DFT results

compound & space group & case & theory & remark & result \\
\hline
free-standing 2H-WSe$_2$ ML with Sn at one W site and an H atom adsorbed beside it & - & - & rev-vdW-DF2 & the same atoms are lower as another defect; such values missed their lab check & ε(0/+) − E$_v$ 0.01 eV; E$_c$ − ε(0/+) 1.59 eV; absolute (+1/0) transition level (vacuum level = 0) -5.31 eV; ε(-/0) − E$_v$ 0.84 eV; E$_c$ − ε(-/0) 0.75 eV; absolute (0/-1) transition level (vacuum level = 0) -4.47 eV \\
ferroelectric o-phase (Pca21) ZrO$_2$ (001) layer between two grounded Ti-terminated TiN (111) contacts & - & 8 cation planes thick, rock-salt TiN strained to fit the film, abrupt single-domain model, polarization counted from cubic fluorite, with 1/2 O added for each outermost cation at its top interface, polarized away from the top interface & PBEsol on r2SCAN+rVV10 geometries & not checked against measurements; a band edge is near the Fermi level in r2SCAN+rVV10, so carriers may spill into the film & out-of-plane electric field in the film (negative when opposite to the polarization) -1.4 MV/cm \\
amorphous multicomponent oxide with In, Ga and Zn cations in a mole ratio of 1:3:6 & - & O atom (bonded to 1 In and 2 Zn; 3.82 Å from the defect) at an O vacancy (charge 0; the missing O was bonded to 4 Zn; nearest metals Zn at 1.6 Å, Zn at 1.8 Å, Zn at 1.8 Å, Zn at 2.9 Å and Zn at 3.1 Å) & LAK on r2SCAN geometries & such values missed their lab check; a learned potential made the glass & ¹⁷O quadrupole coupling constant (C_Q) 4.76 MHz \\
c-boron nitride & - & K$_{i}$ center, in the lowest form on its migration path & r²SCAN & a rival form or path lies close; not checked against measurements & lowest diagonal component of the elastic dipole tensor in its principal axes, for charge state +1 and a Fermi level at the valence band edge (positive if it swells the crystal) 20.2 eV; middle eigenvalue of the elastic dipole tensor, charge state +1, E$_F$ at the valence band maximum (positive for lattice expansion) 20.2 eV; highest elastic dipole principal value for the defect with charge +1, Fermi level at the top of the valence band (expansion positive) 101.8 eV \\
HZO (HfZrO$_4$) & Pc & (Sr$_{Hf}$ + Y$_{Hf}$) complex, polar orthorhombic phase, Hf and Zr in alternate (001) planes, charge 0, spin 1/2, about C1 symmetry, nucleus: Sr with 8 O at 2.34 to 2.86 Å, part of the defect, 2.45 Å from the atom with the most spin & PBEsol on HSE06 geometries & a lower, rearranged state exists & ⁸⁷Sr QCC (eQV_zz/h) -81.5 MHz; net unpaired spin inside the atomic Voronoi polyhedron 0.000 electrons \\
V_As near the In$_{0.5}$Ga$_{0.5}$As/InP(001) interface, with the In$_{0.5}$Ga$_{0.5}$As pseudomorphic & - & 9.6 Å into the In0.5Ga0.5As from interface 2, at a site bonded to 2 Ga + 2 In & r²SCAN & one site in one model; one charge is only metastable; the defect moves or rebonds away from this site; not converged with the cell's size; the same calculation in HSE06 missed its lab check & -1/-3 CTL relative to the In$_{0.5}$Ga$_{0.5}$As VBM 0.79 eV; -2/-3 CTL relative to the In$_{0.5}$Ga$_{0.5}$As VBM 0.73 eV \\
HCOOH* + F* → HCOO* + HF* on Ru(0001) predosed to 11.8 F per nm² & - & 1.02 nm² cell & harmonic transition-state theory on optB88-vdW//rev-vdW-DF2 & the same calculation in rev-vdW-DF2 missed its lab check on clean surfaces' barriers; an adsorbed state may be short-lived; only an estimate, as no saddle converged & log10 of the reverse rate coefficient in s⁻¹ per surface site at 300 °C, for unit coverages of the reacting species 3.7 \\
α-quartz SiO2(10-10) with 7.6 vicinal silanols per nm² & - & Hf atom (bonded to 4 Cl, and to O of the surface) of intact adsorbed HfCl4, coverage 0.76 per nm² & r2SCAN on r2SCAN+rVV10 geometries & - & atoms-in-molecules (AIM) charge on Hf in the ground state 2.40 e; final-state Bader charge of Hf, including the core-hole charge 2.41 e; increase in the adsorbate's Bader electron population with the core hole (an overestimate of the charge transfer) 0.12 \\